{"compound": "n-decane (C10H22)", "system": "pressure: 2 GPa", "method": "HSE06+BSE", "binding energy of the first direct exciton [eV]": 1.510, "lowest optically allowed excitonic transition energy [eV]": 7.178, "index of refraction n at a wavelength of 589 nm accounting for electron-hole attraction": 1.761}
{"compound": "AlLa4SiNO8", "space_group": "#14", "method": "MACE-MPA-0 (machine-learned potential)", "GH [GPa]": 51.93, "VRH-averaged elastic modulus E [GPa]": 135.7, "Poisson's ratio (Hill)": 0.306, "longitudinal wave speed cL in a polycrystal [km s⁻¹]": 5.937, "polycrystalline transverse sound velocity [km s⁻¹]": 3.138, "Debye characteristic temperature from elastic data [K]": 416.2}
{"compound": "Pd3Cr", "space_group": "#139", "system": "pressure: 7.5 GPa", "method": "PBEsol", "cell volume per atom [A^3/atom]": 14}
{"compound": "Sn4CaSr", "space_group": "#10", "system": "lattice fixed to that of BaSrSn4", "method": "r2SCAN", "theoretical band gap Eg [eV]": 0.0}
{"compound": "PtIn4", "space_group": "Im-3m", "method": "HSEsol", "theoretical band gap Eg [eV]": 0.0}
{"compound": "silicon(IV) fluoride", "space_group": "#15", "method": "r²SCAN+D3(BJ)", "remark": "doubtful", "reciprocal of the direction-averaged inverse hole effective mass [m0]": 6.819}
{"compound": "InScTeS5", "space_group": "#1", "method": "MACE-MPA-0 (machine-learned potential)", "formation energy from the elements [eV per atom]": -0.6}
{"compound": "Ti3Sr2BaO9", "space_group": "#123", "system": "ε_biax = +0.5% in the (100) plane", "method": "r2SCAN", "theoretical min. direct gap [eV]": 2.501}
{"compound": "CuLi4Br5", "space_group": "#160", "system": "+1% [11-20] uniaxial strain", "method": "r2SCAN", "cell volume per atom [A^3/atom]": 24}
{"compound": "H2CoO2", "system": "nanosheet, 120° magnetic order", "method": "rev-vdW-DF2", "theoretical band gap Eg [eV]": 0.0}
{"compound": "Ti5Cu3Co2", "space_group": "P3m1", "method": "PBEsol", "formation energy from the elements [eV per atom]": 0.1}
{"compound": "Hg3BeSeTe3", "space_group": "#38", "method": "TASK", "reciprocal of the direction-averaged inverse hole effective mass [m0]": 0.139}
{"compound": "AlCuIrZr", "space_group": "#216", "method": "HLE17", "589 nm reflectivity [%]": 52.00, "n(589 nm)": 4.000, "absorption index k at 589 nm": 2.887, "n(193 nm)": 1.320, "absorption index k at 193 nm": 2.538}
{"compound": "Ta3WS8", "space_group": "#187", "method": "HSE06", "theoretical band gap Eg [eV]": 0.0}
{"compound": "KSbTe2", "space_group": "#160", "method": "PBEsol", "min. optical phonon freq. at Γ (imag. as negative) [cm-1]": 74.90}
{"compound": "Rh5CrV2", "space_group": "#38", "system": "Amm2 ordered phase, 100% dissimilar pairs", "method": "OFR2", "remark": "not the ground state", "DOS near EF (about ±0.4 eV) [states/eV per atom]": 0.846, "spin polarization ratio near the Fermi energy [%]": -5.92, "maximum local spin moment [Bohr magnetons]": 2.366}
{"compound": "NbZrI6", "space_group": "#162", "method": "rev-vdW-DF2", "remark": "doubtful: a missing or small moment may come from starting with too little spin, or none", "formation energy from the elements [eV per atom]": -1.0}
{"compound": "AlY3Mg2", "space_group": "#164", "method": "HSE06", "cell volume per atom [A^3/atom]": 26}
{"compound": "Pt5Y", "space_group": "#8", "system": "lattice fixed to that of PuPt5", "method": "PBEsol", "DOS near EF (about ±0.4 eV) [states/eV per atom]": 0.859}
{"compound": "Ga4Pd3CoSr2", "space_group": "#115", "method": "PET-OMat-S (machine-learned potential)", "cell volume per atom [A^3/atom]": 20}
{"compound": "Si2GeC3", "space_group": "#8", "system": "ε_biax = -1.6% in the (100) plane", "method": "HSE06", "theoretical band gap Eg [eV]": 2.5}
{"compound": "antimony sesquioxide", "space_group": "#186", "method": "MS-B86bl", "reciprocal of the direction-averaged inverse hole effective mass [m0]": 0.923}
{"compound": "Mo2Ta2S5Te3", "space_group": "P3m1", "method": "r²SCAN+rVV10", "formation energy from the elements [eV per atom]": -0.8}
{"compound": "zinc-blende magnesium selenide", "space_group": "#216", "system": "ε_biax = -3% in the (001) plane", "method": "HSE06", "crystal density [g cm⁻³]": 3.341, "mean nearest-neighbour distance [angstrom]": 2.557, "shortest Se nearest-neighbour distance [angstrom]": 2.557, "longest Se bond length in the first coordination shell [angstrom]": 2.557, "εzz (z normal to the (001) plane) [%]": 3.889, "experiment": "unstrained MgSe (rock salt, Fm-3m): density 4.21 g/cm³"}